Calculated properties

Within HISS, Sc₂Pt₂Ni₂ZnIn (No. 115) (remark: doubtful: the cell and its end members may not have kept one structure) is found to have a mixing enthalpy with respect to I4̄m2 ScPtNiZn and I4̄m2 ScPtNiIn of 28.92 meV per atom.